Computed values

[HSE06-D3(BJ)//r2SCAN+rVV10] SiO2 (amorphous, free surface OH: 1.4 nm⁻²), etch step (*O)3SiF + H2O(g) → (*O)2SiF(OH) + *OH (H2O breaking the Si-O back bond), Si site with initial bond lengths Si-F 1.58 Å and Si-O 1.63, 1.63, 1.65 Å, breaking the 1.65 Å bond, 1.45 nm² cell (remark: not checked against measurements; one patch of a glass that a learned potential made; one site of one small amorphous model; the surface is metastable, as it has a lower form): reactant adsorption energy (negative if bound) = -0.84 eV, relative energy of the product (separated reactants = 0) = -1.82 eV
[HSE06-D3(BJ)//r2SCAN+rVV10] H-terminated Si(100)-(2×1) with one H per dimer atom, reaction Si-H* + BMe3 → Si-BMe2* + CH4 (ligand exchange on a hydrogen-ended surface), cell area 1.18 nm² (remark: not checked against measurements): reactant adsorption energy (negative if bound) = -0.36 eV, E_rxn (non-interacting reactants to non-interacting products) = -0.29 eV, reaction energy ΔE_r before product desorption, referenced to the separated reactants = -0.44 eV, desorption energy of the gaseous byproduct = 0.15 eV
[rev-vdW-DF2//r2SCAN+rVV10] H/Ge(110) surface, H-covered everywhere but the reaction site, reaction SbCl3(g) → SbCl2* + Cl* (dissociative adsorption) at two bonded surface atoms (bare Ge and bare Ge), 1.36 nm² supercell (remark: not checked against measurements): adsorption energy before reaction (negative if bound) = -0.50 eV, product energy referenced to the separated reactants = -1.66 eV
[rev-vdW-DF2//r2SCAN+rVV10] amorphous Al2O3 with 7.2 F per nm², ligand transfer F* + Si(CH3)3(NMe2) → NMe2* + SiF(CH3)3, which hands NMe2 to a top Al atom (originally bonded to 2 O and 2 F), 1.11 nm² cell (remark: not checked against measurements; one patch of a glass that a learned potential made; the surface is metastable, as it has a lower form): adsorption energy before reaction (negative if bound) = -1.12 eV, energy of the separated products relative to the separated reactants = -0.09 eV, ΔE from separated reactants to adsorbed products, prior to desorption = -0.39 eV, desorption energy of the product molecule = 0.29 eV
[rev-vdW-DF2//r2SCAN+rVV10] amorphous Si3N4 surface terminated with 4.3 NH2 and 4.3 NH per nm², etch step (*N)Si(OH)3 + H2O(g) → *NH + Si(OH)4(g) (H2O breaking the last Si-N back bond, with a neighbouring group of the surface as the proton's relay; once the site has reacted with 2 H2O), at the Si atom initially coordinated to three O at 1.63, 1.64 and 1.64 Å and one N at 1.71 Å, breaking the 1.71 Å bond, 1.16 nm² supercell (remark: not checked against measurements; one patch of a glass that a learned potential made; one site of one small amorphous model; the surface is metastable, as it has a lower form): reactant adsorption energy (negative if bound) = -0.60 eV, reaction energy ΔE at the most favourable site found (isolated reactants to isolated products) = 0.54 eV
[rev-vdW-DF2//r2SCAN+rVV10] otherwise H-covered diamond(111), reaction H(g) + SiH3* → SiH2* + H2(g) (abstraction by a radical) at a surface C atom, a neighbouring C bears H, 0.88 nm² cell (remark: not checked against measurements): adsorption energy before reaction (negative if bound) = -0.13 eV, reaction energy with both reactants and products at infinite separation = -0.91 eV, energy of the adsorbed products relative to the separated reactants, before desorption = -0.96 eV, desorption energy E_des (gaseous product) = 0.05 eV